{"formula": "cubic AgCr2Te4(210) surface", "sg": "Fd-3m", "xc": "r²SCAN", "surface energy σ [J m⁻²]": 0.56}
{"formula": "Sc5Ru", "sg": "C2/m", "xc": "r²SCAN", "density [g/cc]": 4.06, "energy above the lowest-energy combination of other phases [meV/atom]": 33, "cohesion energy [eV atom⁻¹]": 4.63, "D(E_F) [per eV per atom]": 0.77}
{"formula": "BaCuSiTe3", "sg": "Pc", "xc": "HSE", "atomic volume [Å³/atom]": 32.3}
{"formula": "O3-NaScO2", "sg": "R-3m", "case": "temperature: 300, bands: hse06, carriers: electrons, doping: 19", "xc": "perturbation theory (r²SCAN)", "high-frequency dielectric constant used as input to AMSET": 3.6}
{"formula": "cubic Mn3GeC", "sg": "Pm-3m", "xc": "r²SCAN", "largest atomic magnetic moment [μB]": 0.99, "J_s [T]": 0.65}
{"formula": "TiGaAl2", "sg": "I4/mmm", "xc": "r²SCAN", "shear elastic modulus [GPa]": 92, "Young's modulus [GPa]": 218}
{"formula": "tetragonal AlTa2O6", "sg": "P42/mnm", "case": "gap: HSE06, wavelength: 589, thickness: 500", "xc": "r²SCAN", "theoretical Kane energy parameter of the lowest vertical band-to-band transition [eV]": 0.09}
{"formula": "cubic K3VO4", "sg": "P213", "xc": "HSE06 with spin-orbit coupling", "minimum direct gap minus fundamental gap from HSE06 with spin-orbit coupling [eV]": 0.00, "HSE06 band gap reduction due to spin-orbit coupling [eV]": 0.00}